DFT results

3C-carborundum / r2SCAN (remark: doubtful: it includes the strain energy of another functional's geometry) / relative energy vs. the wurtzite polymorph: -3.75 meV/atom
α-quartz silicon(IV) oxide, (0001) biaxial strain, ε = +1.2% / PBEsol / CBM effective mass: 0.50 m₀ [lab value: SiO2 (amorphous): electron mass = 0.5 m_e (film, tunnelling effective mass, thermally grown thin oxide, Fowler-Nordheim tunnelling)]
orthorhombic PdHgO₂ (Pmna), cell parameters taken from CdPdO₂ / PBE (remark: doubtful: the gap is so narrow that the bands may be crossed or inverted) / theoretical min. direct gap: 0.135 eV
rhombohedral Ag₂I₃ (R3̄c) / GFN1-xTB (tight binding) / volume: 32 Å³/atom
PtCu (Cmmm), at 12 GPa / LAK / theoretical E_gap: 0.0 eV
SnGeSi2O8 (Pmmm) / RPBE / CBM effective mass: 0.28 m₀
PbFCl-type SrFBr, -2% strain applied along the [110] axis / r2SCAN (remark: doubtful) / mh* (harmonic average over directions): 1.537 m₀
trigonal TiO₂ (titanium(IV) oxide) (P3₂21), (0001) biaxial strain, ε = +1.5% / GFN1-xTB (tight binding) / CBM effective mass: 2.00 m₀ [lab value: unstrained TiO2 (anatase, I41/amd): electron mass = 1 m_e (approximate)]
tetragonal NiIrMn₆ (P4/mmm) / PBEsol / crystallographic density Dx: 11.13 g/cm3 / average distance from each atom to its closest neighbor: 2.446 Å / unit cell dimension a: 3.529 Å / lattice parameter c: 6.954 Å / Ir-site bond length averaged over the 12 nearest neighbours: 2.516 Å
K4CuAgP2 (C2/m), +1.5% biaxial strain in the (100) plane / PBEsol / mh* (harmonic average over directions): 1.798 m₀ / strain energy per atom: 1.318 meV/atom / half-trace of the in-plane stress tensor (compression negative): 0.582 GPa
B2 MgAu (Pm-3m) / SCAN / average DOS within approximately ±0.2 eV of the Fermi level: 0.264 states/eV per atom / avg. Fermi velocity vF: 14.19 10⁵ m/s
rhombohedral NaKI₂ (R3̄m) / PET-MAD-S 1.6 (machine-learned potential) / softest optical mode frequency at q = 0 (negative if unstable): 53.98 cm⁻¹